Pd6SnTe2 in I4mm
functional: HSE12s
calculated bandgap: 0.00 eV

Mg2Ir2Li3Zn in C222
functional: PBEsol
calculated bandgap: 0.00 eV

Mg2YAu in Cmcm
functional: HSE06
calculated bandgap: 0.00 eV

RbCl2F in Cm
functional: HSE06
calculated bandgap: 4.47 eV

Mn12Ge2SnSi in Fm-3
functional: HISS
calculated bandgap: 0.00 eV

(001)-oriented ScGa2AlO6 surface in C2/c, 7.7-Å-thick slab
functional: r2SCAN
calculated bandgap: 3.04 eV

FeGa4In in I4/mcm
functional: vdW-DF2
calculated bandgap: 0.00 eV

(010)-oriented ZrNb2C3 surface in Immm, 6.8-Å-thick slab
functional: HSE12s+SOC
calculated bandgap: 0.00 eV

MgZn3In4As4Se4 in R3m
functional: HSE06
calculated bandgap: 1.09 eV

(010)-oriented ScGa2N3 surface in Cmc21, 8.6-Å-thick slab
functional: r2SCAN
calculated bandgap: 2.23 eV

SnGe2SiTe4S4 in P2
functional: AM05
calculated bandgap: 0.54 eV

Mg2GeO4 in P-3m1
functional: HSE06
calculated bandgap: 5.45 eV
experiment: Mg2GeO4 (spinel, Fd-3m): optical gap = 5.1 eV (film, spectroscopic ellipsometry)

LuTaO4 in C2/m
functional: r2SCAN
calculated bandgap: 4.31 eV

Mg5Pt3 in I4/mcm
functional: HSE06
calculated bandgap: 0.00 eV

BaPd2Sb2, slab cut parallel to the (100) plane, ca. 7 Å thick, outermost palladium exchanged for platinum
functional: HSE06
calculated bandgap: 0.00 eV

BaBi2F12 in P-1, 2D sheet, 2-layer-thick film
functional: r²SCAN+D4
calculated bandgap: 3.58 eV

(001)-oriented V3Ru surface in Cmcm, 6.3-Å-thick slab
functional: HSE03
calculated bandgap: 0.00 eV

(100)-oriented Mg2Y2Cu surface in Ibam, 12.7-Å-thick slab
functional: HSE12
calculated bandgap: 0.00 eV

BaSc2S3 in P-3m1
functional: r2SCAN
calculated bandgap: 0.00 eV

TiRu3P2 in Pmc21, (010) surface, 13.6 Å film
functional: vdW-DF3-opt2
calculated bandgap: 0.00 eV

(11-20)-oriented YZrCu2Ga2 surface in P-6m2, 4.2-Å-thick slab
functional: PBEsol
calculated bandgap: 0.00 eV

BaAsF in C2/m, (010) surface, 6.7 Å film
functional: HSE06
calculated bandgap: 0.95 eV

SrRhAuGa2 in P4/nmm
functional: HSE06
calculated bandgap: 0.00 eV

ZrNbSe4 in P2/m
functional: r2SCAN
calculated bandgap: 0.00 eV

(100)-oriented FePtNi surface in C2, 8.5-Å-thick slab
functional: HSE06
calculated bandgap: 0.00 eV

CoCu3Ni in Cm
functional: HSE12s
remark: doubtful: it relaxed to a cell whose proportions differ from the given one's by over 8%
calculated bandgap: 0.00 eV

(010)-oriented Sr2Ag2In surface in C2/c, 6.1-Å-thick slab
functional: HSE12s
calculated bandgap: 0.00 eV

CaPdBi, slab cut parallel to the (110) plane, ca. 7 Å thick, outermost calcium exchanged for yttrium
functional: PBEsol
calculated bandgap: 0.00 eV

KPbF2Br in Cmcm
functional: HSE06
calculated bandgap: 5.12 eV

TiPt7 in I4/mmm, (100) surface, 3.9 Å film
functional: SG4
calculated bandgap: 0.00 eV

MnRuCoSi in F-43m
functional: PBEsol
calculated bandgap: 0.00 eV

(100)-oriented Pd4Au5 surface in I4/mmm, 17.0-Å-thick slab
functional: LDA
calculated bandgap: 0.00 eV